Computed values

According to rev-vdW-DF2, O penetration into Ru(10-10) (O coverage 4.3 nm⁻² (3 per cell), least strongly bound atom, lowest-energy subsurface site at depth ≤ 2.15 Å → lowest-energy site at depth 2.15–4.3 Å, others stay on the surface) (remark: not checked against measurements; not the effective barrier, as the route passes a lower minimum that would trap the atom) has an energy of the saddle point relative to the starting site (without zero-point energy) of 1.96 eV.
According to rev-vdW-DF2, Si in-diffusion at the Al-terminated (110) surface of γ-TiAl (indices of the four-atom cell, 1.5 Si atoms/nm², from its most stable site up to 2.15 Å deep to that 2.15 to 5 Å deep) (remark: not checked against measurements; a whole plane shifted sideways, so it may depend on the slab's size; metastable, as a structure with a displaced host atom lies over 1 eV lower; the saddle leads to a state with a displaced host atom; not the effective barrier, as the route passes a lower minimum that would trap the atom) has an energy of the saddle point relative to the starting site (without zero-point energy) of 1.06 eV.